First-principles data

Compound	Case	Functional	Remark	Result
wurtzite AlN with Yb on 4.17% of the cation sites	stress-free, one quasi-random Al46Yb2N48 cell, uniform polarization reversal through the layered hexagonal structure	HSE06 on r²SCAN+rVV10 geometries	4f levels left out	calculated band-gap energy (at the transition state) 4.41 eV
wurtzite ZnO with Sr on 25% of the cation sites	stress-free, one quasi-random Zn36Sr12O48 cell	HSE06	this method missed its lab check	calculated band-gap energy (counting any defect levels) 2.98 eV
ZrO2:Ce in the polar orthorhombic phase at 12.5% cation substitution, the dopants filling adjacent (100) cation planes in turn	supercell of Zr28Ce4O64, σij = 0 for all components	PBEsol	not checked against measurements	calculated band-gap energy (counting any defect levels) 2.00 eV
tetragonal (P42/nmc) HfO2 with Gd on 12.5% of the cation sites, Si on 6.25% of the cation sites and compensating vacancies on 3.12% of the O sites	stress-free, one quasi-random Hf26Gd4Si2O62 cell	LDA	not checked against measurements; the tetragonal cell is distorted, and is tetragonal only on average; 4f levels left out	calculated band-gap energy (counting any defect levels) 4.23 eV
monoclinic (P21/c) Hf0.5Zr0.5O2 with Mg on 3.12% of the cation sites and compensating vacancies on 1.56% of the O sites	clamped to the polar phase's (111) plane at -1% biaxial strain, in its own lowest orientation, one quasi-random Zr16Hf15MgO63 cell	HSE06 on r²SCAN+rVV10 geometries	not checked against measurements; the monoclinic phase is strongly distorted	calculated band-gap energy (counting any defect levels) 5.50 eV
Hf0.5Zr0.5O2 with the monoclinic P21/c structure, Co acceptors on 9.38% of the cation sublattice, O-site vacancies (4.69%) providing charge compensation	no applied stress, one SQS realization with cell contents Zr15Hf14Co3O61	PBEsol	not checked against measurements	calculated band-gap energy (counting any defect levels) 0.71 eV
perovskite phase of SrSnO3	coherent (001) layer, biaxial misfit strain um = +1%, Pnma phase	PBEsol	not checked against measurements	calculated band-gap energy 1.90 eV
TiO2 (anatase)	(112)-oriented film under +3% biaxial strain, space group C2/c	DD-PBE0 on r²SCAN+rVV10 geometries	not checked against measurements	calculated band-gap energy 3.43 eV
polar orthorhombic (Pca21) ZrO2 with Te on 12.5% of the cation sites	unstressed, one Zr28Te4O64 SQS, uniform polarization inversion, SA-type oxygen displacement across the cation planes, Pbcm structure on the path	HSE06 on r²SCAN+rVV10 geometries	-	calculated band-gap energy (at the transition state) 4.33 eV
perovskite SrTiO3:Hf (1 Hf_Ti per 4 f.u.)	P1 structure, (110) film constrained to the SrRuO3 lattice	HSE06 on r²SCAN+rVV10 geometries	not checked against measurements; for one orientation of the dopants	calculated band-gap energy 3.79 eV
Al0.75Sc0.25N:Gd (16.7 cat%), layered hexagonal structure with the layers fixed flat	no applied stress, one SQS realization with cell contents Al28Sc12Gd8N48	PBEsol	the same calculation in HSE06 missed its lab check; 4f levels left out	calculated band-gap energy (counting any defect levels) 1.19 eV
tetragonal (P42/nmc) HfO2:Gd with Gd at a cation-site fraction of 12.5% and compensating V_O at an O-site fraction of 3.12%	coherent with the (111) plane of the polar phase at +2% biaxial strain, in its own most stable orientation, one SQS supercell (Hf28Gd4O62)	r²SCAN+rVV10	not checked against measurements; the tetragonal cell is distorted, and is tetragonal only on average; 4f levels left out	calculated band-gap energy (counting any defect levels) 4.71 eV
Ba-doped Sr2TiO4 (Ruddlesden-Popper phase, 4 Sr replaced per 4 formula units)	lowest-energy config. found, stress = 0, SG P4/nmm	HSE06 on r²SCAN+rVV10 geometries	not checked against measurements	calculated band-gap energy 3.50 eV
Pca2₁ ZrO2	in-plane lattice fixed to the polar phase's (001) plane at -2% biaxial strain, most stable orientation of this phase	LDA	not checked against measurements	calculated band-gap energy 3.79 eV
superlattice of alternating (111) layers of perovskite SrTiO3 and SrZrO3	period: 3 + 1 cation planes, stress: zero, space group: P-1	r²SCAN+rVV10	not checked against measurements	calculated band-gap energy 2.68 eV
ZrO2 with the monoclinic P21/c structure, Mn acceptors on 9.38% of the cation sublattice, O-site vacancies (4.69%) providing charge compensation	no applied stress, one SQS realization with cell contents Zr29Mn3O61	HSE06 on r²SCAN+rVV10 geometries	not checked against measurements	calculated band-gap energy (counting any defect levels) 3.16 eV